Calculated properties

SnBaAsI (Pmm2) | HSE06 (remark: doubtful: the step to a band edge, which was taken from another method's bands, may not hold here) | calculated band gap: 0.4 eV